Simulation summary

DD-r2SCAN run on wurtzite AlN (P63mc, hexagonal), Li–vacancy complex (Li_Al–V_N), in its lowest form at each charge (remark: not checked against measurements) finished: lowest principal value of the elastic dipole (positive if it expands the crystal) (charge 0) = 3.9 eV, middle principal value of the elastic dipole (positive if it expands the crystal) (charge 0) = 6.2 eV, highest principal value of the elastic dipole (positive if it expands the crystal) (charge 0) = 7.0 eV
HSE06 hybrid DFT run on monoclinic HfO2, N–vacancy complex (N_O–V_O), in its lowest form at each charge (remark: not checked against measurements) finished: lowest principal value of the elastic dipole (positive if it expands the crystal) (charge -1, Fermi level at the valence band top) = -1.5 eV, middle principal value of the elastic dipole (positive if it expands the crystal) (charge -1, Fermi level at the valence band top) = -1.0 eV, highest principal value of the elastic dipole (positive if it expands the crystal) (charge -1, Fermi level at the valence band top) = 4.5 eV
r2SCAN meta-GGA run on monoclinic ZrO2, Ge–O complex (Ge_Zr–O_i), in its lowest form at each charge (remark: not checked against measurements) finished: lowest principal value of the elastic dipole (positive if it expands the crystal) (charge 0) = 0.1 eV, middle principal value of the elastic dipole (positive if it expands the crystal) (charge 0) = 13.6 eV, highest principal value of the elastic dipole (positive if it expands the crystal) (charge 0) = 15.2 eV
DD-r2SCAN run on anatase TiO2 (I41/amd, tetragonal), Co-for-Ti substitution (Co_Ti), in its lowest form at each charge (remark: the supercell may bias an open shell's anisotropy; not checked against measurements) finished: lowest principal value of the elastic dipole (positive if it expands the crystal) (charge -2, Fermi level at the valence band top) = 1.8 eV, middle principal value of the elastic dipole (positive if it expands the crystal) (charge -2, Fermi level at the valence band top) = 9.8 eV, highest principal value of the elastic dipole (positive if it expands the crystal) (charge -2, Fermi level at the valence band top) = 9.8 eV